At the DFT-HSE06 level, the rhombohedral K$_4$NaAt$_5$(11$\bar{2}$0) surface (R$\bar{3}$m, #166) (5.0 Å film) shows a calculated smallest direct gap of 3.919 eV.
According to DFT-HSE06, orthorhombic RhCuZn$_6$ (Pmm2, #25) has a density of states within about 0.4 eV of the Fermi level of 0.239 states/eV per atom.
According to DFT-r2SCAN, triclinic Cs$_2$Al$_2$P$_2$O$_9$ (P$\bar{1}$, #2) has a lattice constant a of 4.928 Å, a lattice constant b of 7.159 Å and a lattice constant c of 8.062 Å.
According to DFT-r2SCAN, the tetragonal Ru$_2$IrSi$_3$(101) surface (P4/mmm, #123) (8.4 Å film) has a mean distance to the nearest neighbour of 2.422 Å, a distance between the film's outermost nuclei of 7.533 Å and a shortest distance between two atoms of 2.334 Å.
At the DFT-HSE06 level, the (100) surface of HgZn4S4Se (Imm2) (7.8 Å film) shows an ionization potential of 6.3 eV.
At the DFT-r2SCAN level, tetragonal MgNbZn$_2$ (P4/mmm, #123) shows a volume of 16 Å³/atom.
At the DFT-PBEsol level, orthorhombic SnSiGe$_2$C$_4$ (I2$_1$2$_1$2$_1$, #24) shows a volume of 12 Å³/atom.
According to DFT-r2SCAN, rhombohedral BaSrPtSi (R3m, #160) has a formation energy of -0.8 eV/atom.
According to PET-OMat-S (machine-learned potential), Mo substituting for Al (next to 6 Al and 8 Ru) in Ru2Al3 (I4/mmm) (1 in 15) has a substitution energy of 1.0 eV.
At the DFT-r2SCAN level, Te substituting for Sb in Sc4AsSbBi2 (P2/m) (1 in 4) shows a density of states within about 0.4 eV of the Fermi level of 0.232 states/eV per atom.
According to PET-OMAD-S (machine-learned potential), orthorhombic TaV$_3$Cu$_2$ (Amm2, #38) has a bulk modulus of 170 GPa.
At the rVV10 level, a chlorine-on-selenium substitution (Cl$_{\mathrm{Se}}$) in tetragonal GaPSe$_4$ (P$\bar{4}$2c, #112) (1 in 32) shows a net spin moment of the cell of 1 μB and a largest spin moment on one atom of 0.208 μB.
At the DFT-r2SCAN level, the cubic iron(111) surface (Fm$\bar{3}$m, #225) (9.8 Å film) (remark: doubtful) shows a largest spin moment on one atom of 3.058 μB.
At the DFT-r2SCAN level, the (0001) surface of Ag3Te (P63/mmc) (7.1 Å film) shows a density of states within about 0.2 eV of the Fermi level of 0.273 states/eV per atom.
According to DFT-PBEsol, Fr2MgF4 (I4/mmm) has a lowest optical phonon at the zone centre (negative if imaginary) of 48.58 cm⁻¹.
At the DFT-PBEsol level, a tungsten-on-molybdenum substitution (W$_{\mathrm{Mo}}$) (8-fold site) in hexagonal Mo$_5$Ge$_3$C (P6$_3$/mcm, #193) (1 in 20) shows a substitution energy of 0.6 eV.